Computed values

Formula  Symmetry  System  Theory  Defect formation enthalpy ΔH_f [eV]
AlWTa₂C₂  #156  point defect V_{W}⁰ (6-fold site), 48-atom supercell, elemental reference states  MACE-MPA-0 (machine-learned potential)  1.8